Crystal	Case	Functional	Remark	Result
180° ferroelectric domain wall parallel to (010) in the polar orthorhombic (Pca2_1) phase of HfO$_{2}$	with the tetragonal pattern reversed and the polar layers in register, which is locally Pbca, strained across the polar axis by +3% along a and 0% along b	PBEsol	not checked against measurements	domain-wall energy 7.5 mJ/m²; domain-wall migration barrier for a one-step move of the whole wall, oxygen crossing the cation plane 230.9 mJ/m²; polarization step across the DW, with oxygen crossing the cation plane 142.2 μC/cm2
180° ferroelectric domain wall lying in the (31$\bar{4}$0) plane of wurtzite BN	IDB* model, kink interval 3½ cells, step mechanism: kink motion, biaxial strain (in the plane perpendicular to the polarization axis): +2%	PBEsol	not checked against measurements	domain-wall energy 827.2 mJ/m²; polarisation change across the domain wall 413.5 μC/cm2
180° ferroelectric domain wall parallel to (100) in the polar orthorhombic (Pca2_1) phase of Hf$_{0.5}$Zr$_{0.5}$O$_{2}$	with the tetragonal pattern kept and the polar layers in register, cations ordered in planes that alternate along c, at -1% biaxial strain across the polar axis	r²SCAN+rVV10	not checked against measurements; the cell's two walls differ	domain-wall energy 273 mJ/m²; E$_{b}$ for whole-wall migration by one step, oxygen staying within its cation tetrahedron 89.8 mJ/m²
180° ferroelectric domain wall lying in the (10$\bar{1}$0) plane of wurtzite GaN	IDB* model of the zigzag inversion domain boundary, ε$_{11}$ = ε$_{22}$ = -1% (3 = polar axis)	PBEsol	not checked against measurements	domain-wall energy 338.3 mJ/m²; barrier to domain-wall propagation by one step, whole wall moving together 578.4 mJ/m²; polarisation change across the domain wall 275.6 μC/cm2
180° ferroelectric domain wall lying in the (11$\bar{2}$0) plane of wurtzite Al$_{0.583}$Mg$_{0.208}$Zr$_{0.208}$N	armchair IDB, one random alloy configuration, 240 sites	HSE06 on r²SCAN+rVV10 geometries	not checked against measurements	domain-wall energy 207 mJ/m²; mean E$_{b}$ for domain wall motion by one step, wall kept flat 153 mJ/m²
180° ferroelectric domain wall parallel to (110) in the polar orthorhombic (Pca2_1) phase of Hf$_{0.75}$Zr$_{0.25}$O$_{2}$	a twin that exchanges a and b, by the operation (b,a,-c), cations ordered with one Zr in each 12-atom cell	HSE06 on r²SCAN+rVV10 geometries	not checked against measurements	domain-wall energy 495.8 mJ/m²; E$_{b}$ for whole-wall migration by one step, oxygen staying within its cation tetrahedron 90.7 mJ/m²
180° ferroelectric domain wall lying in the (10$\bar{1}$0) plane of wurtzite Al$_{0.796}$Sc$_{0.204}$N	zigzag inversion domain boundary (IDB*), single random configuration of 216 sites	r²SCAN on r²SCAN+rVV10 geometries	not checked against measurements	domain-wall energy 183 mJ/m²
180° ferroelectric domain wall parallel to (010) in the polar orthorhombic (Pca2_1) phase of Hf$_{0.944}$Si$_{0.056}$O$_{2}$	wall type with unswitched tetragonal distortion and zero relative shift of the polar layers, one random distribution of the cations, 216 sites in the model	HSE06 on r²SCAN+rVV10 geometries	not checked against measurements; the walls aren't all flat; a lower form on the path isn't counted	domain-wall energy 110 mJ/m²; mean barrier for the wall to move one step, held flat (with oxygen staying in its cation tetrahedron) 60 mJ/m²
the 180° domain wall on (10-10) in wurtzite AlP	the zigzag inversion boundary IDB*	HSE06 on r²SCAN+rVV10 geometries	not checked against measurements	domain-wall energy 199.9 mJ/m²; barrier to domain-wall propagation by one step, whole wall moving together 451.3 mJ/m²
180° ferroelectric domain wall lying in the (10$\bar{1}$0) plane of wurtzite Al$_{0.704}$Sc$_{0.296}$N	zigzag inversion domain boundary (IDB*), single random configuration of 216 sites	HSE06 on r²SCAN+rVV10 geometries	not checked against measurements	domain-wall energy 158 mJ/m²; mean E$_{b}$ for domain wall motion by one step, wall kept flat 368 mJ/m²
180° ferroelectric domain wall lying in the (21$\bar{3}$0) plane of wurtzite InN	IDB* wall with one kink per 2.5 unit cells, moving by kink propagation	r²SCAN+rVV10	not checked against measurements; one structure has almost no gap	domain-wall energy 256.7 mJ/m²; barrier to domain-wall propagation by one step, whole wall moving together 135.2 mJ/m²
the 180° domain wall on (21-30) in wurtzite AlN	an IDB* with a kink every 2½ cells, whose step moves those kinks	r²SCAN+rVV10	not checked against measurements	domain-wall energy 292.4 mJ/m²; barrier to domain-wall propagation by one step, whole wall moving together 200.9 mJ/m²; electric field at which the barrier to whole-wall motion vanishes at 0 K 27 MV/cm; polarisation change across the domain wall 269.7 μC/cm2
the 180° domain wall on (11-20) in wurtzite Al0.833Sc0.083B0.083N	the armchair inversion boundary, one random arrangement of 240 sites	PBEsol on r²SCAN+rVV10 geometries	not checked against measurements	domain-wall energy 245 mJ/m²; mean E$_{b}$ for domain wall motion by one step, wall kept flat 210 mJ/m²
180° ferroelectric domain wall lying in the (10$\bar{1}$0) plane of wurtzite LiI	IDB* model of the zigzag inversion domain boundary, ε$_{11}$ = ε$_{22}$ = -3% (3 = polar axis)	PBEsol	not checked against measurements	domain-wall energy 30.2 mJ/m²; barrier to domain-wall propagation by one step, whole wall moving together 79.4 mJ/m²; polarisation change across the domain wall 49.8 μC/cm2
the 180° domain wall on (11-20) in R3c LiNbO3	the Y wall, at +1% biaxial strain across the polar axis	PBEsol	not checked against measurements	domain-wall energy 137.8 mJ/m²; barrier to domain-wall propagation by one step, whole wall moving together 34.5 mJ/m²; polarisation change across the domain wall 156.5 μC/cm2
180° ferroelectric domain wall lying in the (10$\bar{1}$0) plane of wurtzite Ga$_{0.917}$Y$_{0.083}$N	zigzag inversion domain boundary (IDB*), single random configuration of 216 sites	PBEsol on r²SCAN+rVV10 geometries	not checked against measurements	domain-wall energy 242 mJ/m²; mean E$_{b}$ for domain wall motion by one step, wall kept flat 494 mJ/m²
180° ferroelectric domain wall parallel to (010) in the polar orthorhombic (Pca2_1) phase of ZrO$_{2}$	tetragonal mode not reversed, polar layers unshifted, strain ⊥ P: 0% along a, -1.5% along b	PBEsol	not checked against measurements	domain-wall energy 338.4 mJ/m²; E$_{b}$ for whole-wall migration by one step, oxygen staying within its cation tetrahedron 28.6 mJ/m²; polarisation change across the wall, with oxygen remaining in its cation tetrahedron 114.6 μC/cm2
180° domain wall lying on (11$\bar{2}$0) in R3c LiTaO$_{3}$	the Y wall	LDA on r²SCAN+rVV10 geometries	not checked against measurements	domain-wall energy 64.9 mJ/m²; barrier to domain-wall propagation by one step, whole wall moving together 26.6 mJ/m²
180° ferroelectric domain wall parallel to (010) in the polar orthorhombic (Pca2_1) phase of Hf$_{0.821}$Ce$_{0.179}$O$_{2}$	Pbca-type wall with reversal of the tetragonal pattern, polar layer facing polar layer, one random supercell of 168 sites	PBEsol on r²SCAN+rVV10 geometries	not checked against measurements	domain-wall energy -25 mJ/m²; mean barrier for the wall to move one step, held flat (with oxygen crossing the cation plane) 318 mJ/m²
180° ferroelectric domain wall lying in the (21$\bar{3}$0) plane of wurtzite ZnO	IDB* model, kink interval 2½ cells, step mechanism: kink motion, biaxial strain (in the plane perpendicular to the polarization axis): +3%	r²SCAN+rVV10	not checked against measurements	domain-wall energy 162.5 mJ/m²; barrier to domain-wall propagation by one step, whole wall moving together 53.0 mJ/m²; electric field at which the barrier to whole-wall motion vanishes at 0 K 11 MV/cm; polarisation change across the domain wall 143.5 μC/cm2
180° ferroelectric domain wall lying in the (21$\bar{3}$0) plane of wurtzite ZnS	IDB* model, kink interval 2½ cells, step mechanism: kink motion, biaxial strain (in the plane perpendicular to the polarization axis): +4%	PBEsol	not checked against measurements	domain-wall energy 123.9 mJ/m²; barrier to domain-wall propagation by one step, whole wall moving together 70.6 mJ/m²; polarisation change across the domain wall 117.5 μC/cm2
the 180° domain wall on (21-30) in wurtzite SiC	an IDB* with a kink every 2½ cells, whose step moves those kinks, at -4% biaxial strain across the polar axis	LDA on r²SCAN+rVV10 geometries	not checked against measurements	domain-wall energy 673.8 mJ/m²; barrier to domain-wall propagation by one step, whole wall moving together 469.9 mJ/m²
the 180° domain wall on (10-10) in wurtzite BeO	the zigzag inversion boundary IDB*	HSE06 on r²SCAN+rVV10 geometries	not checked against measurements	domain-wall energy 207.4 mJ/m²; barrier to domain-wall propagation by one step, whole wall moving together 508.9 mJ/m²
180° ferroelectric domain wall lying in the (21$\bar{3}$0) plane of wurtzite CdSe	IDB* model, kink interval 2½ cells, step mechanism: kink motion, biaxial strain (in the plane perpendicular to the polarization axis): -3%	LDA on r²SCAN+rVV10 geometries	not checked against measurements	domain-wall energy 156 mJ/m²; barrier to domain-wall propagation by one step, whole wall moving together 90.1 mJ/m²